According to GGA-PBEsol, the (11-20) face of FrNbF6 (R-3) (8.1 Å film) has a mean distance to the nearest neighbour of 2.051 Å, a distance between the film's outermost nuclei of 6.937 Å and a shortest distance between two atoms of 1.884 Å. According to HSE06, a neutral Te-on-Hg antisite defect in HgZn2Te3 (Cm) (30-atom cell) has a calculated widest gap near the Fermi level of 1.303 eV and a calculated gap between filled and empty levels of 1.303 eV.